{"formula": "NbV2Ir5", "sg": "Amm2", "xc": "MS1", "cell volume per atom [Å³ per atom]": 14.0}
{"formula": "In2AgSc3", "sg": "P4/mmm, #123", "xc": "PET-MAD-S 1.6 (machine-learned potential)", "cell volume per atom [Å³ per atom]": 21.6}
{"formula": "ordered Hf0.5Ti1.5CN", "sg": "P4mm, #99", "xc": "SevenNet-l3i5 (machine-learned potential)", "cell volume per atom [Å³ per atom]": 10.6}
{"formula": "Ba4SO3", "sg": "Cmce", "xc": "r2SCAN meta-GGA", "cell volume per atom [Å³ per atom]": 23.9}
{"formula": "PtCo2W", "sg": "Cmcm, #63", "xc": "GGA-PBEsol", "cell volume per atom [Å³ per atom]": 12.5}
{"formula": "ordered InP0.375Sb0.625", "sg": "Cm, #8", "xc": "PET-MAD-S 1.6+D3(BJ) (machine-learned potential)", "cell volume per atom [Å³ per atom]": 30.7}
{"formula": "MgZn3O4", "sg": "I4/mmm", "xc": "rigid-ion Morse (force field)", "cell volume per atom [Å³ per atom]": 9.2}
{"formula": "SnNbTaTe6", "sg": "Cm, #8", "xc": "BEEF-vdW", "cell volume per atom [Å³ per atom]": 30.7}